compound, case, method, remark, result
"hydroxylated monoclinic ZrO2(-111), with 4.5 bridging OH per nm²", "surface O atom (bonded to 3 Zr, and to Hf of the adsorbate; 1.0 Å below the adsorbate-free surface's top heavy atom) beside the adsorbed product of the step O-Hf(NMe2)3* + H2O → O-Hf(NMe2)2(OH)* + HNMe2 (earlier: Hf(NMe2)4 binds at O-H and loses NMe2 as HNMe2), coverage 0.75 per nm²", r2SCAN ΔSCF on r2SCAN+rVV10 geometries, "its lab check passed, but had no case like this; the product may have lower forms", "O 1s binding energy (referenced to the vacuum level of the adsorbate-free surface, calibrated to one measured line) 534.63 eV; O 1s chemical shift referenced to the substrate's own O 1s line -0.03 eV; initial-state O 1s chemical shift referenced to the substrate signal -0.06 eV; core-hole screening contribution to the O 1s BE shift relative to the substrate signal 0.03 eV"
non-crystalline Al₂O₃ carrying 7.2 OH per nm² of surface, "surface O atom (bonded to 2 Al; 4.9 Å below the adsorbate-free surface's top heavy atom) beside reacted Zr(NEtMe)4 (turned into C12H33N4Zr (with H from the slab, on O)), adsorption density 0.45 nm⁻²", PBEsol ΔSCF on r2SCAN+rVV10 geometries, "its lab check passed, but had no case like this; one small patch, and a learned potential made the glass; the surface is metastable, as it has a lower form; other products may be lower", "O 1s binding energy (referenced to the vacuum level of the adsorbate-free surface, calibrated to one measured line) 534.65 eV; O 1s chemical shift referenced to the substrate's own O 1s line -1.39 eV"
OH-terminated α-cristobalite SiO₂(101) bearing 4.9 single Si–OH groups per square nanometer, "surface O atom (bonded to Si, and to Si of the adsorbate; 0.3 Å below the adsorbate-free surface's top heavy atom) beside the adsorbed product of the step O-SiMe2Cl* + O3 → O-SiMeCl(OOOMe)* (earlier: SiMe2Cl2 binds at O-H and loses Cl as HCl), adsorption density 0.61 nm⁻²", PBEsol ΔSCF on r2SCAN+rVV10 geometries, "its lab check passed, but had no case like this; the product may have lower forms", "O 1s binding energy (referenced to the vacuum level of the adsorbate-free surface, calibrated to one measured line) 537.95 eV; O 1s chemical shift referenced to the substrate's own O 1s line 0.01 eV"